Formula	Symmetry	Functional	Result
Gd₃InO₆	C2/m	r2SCAN	volumetric mass density 8.10 g/cc; formation energy ΔE_cp relative to the most competing phases 33 meV atom⁻¹; energy of cohesion 6.37 eV/atom
CsFe₂F₇	Amm2	r²SCAN+U	site magnetic moment (max.) 4.03 μB; magnetisation μ_0M 0.00 T; energy by which FM order is favored over the best competing order -121 meV per magnetic atom
ScCrTcRu	F-43m	r2SCAN	bulk modulus B 181 GPa
TlInCl₂	P1̄	r²SCAN+rVV10	atomic volume 28.4 Å³/atom
EuO(OH)	P21/m	r2SCAN	calculated smallest direct gap 0.25 eV
C₅H₃NCl₄	P1	r²SCAN+D4	magnetization M 0.00 μ_B/atom
Si₂C₈PO₄(PO₄)	P3	r²SCAN+rVV10	atomic volume 13.9 Å³/atom
K₄Pd₂Sn₉	I4mm	PBE	calculated smallest direct gap 0.71 eV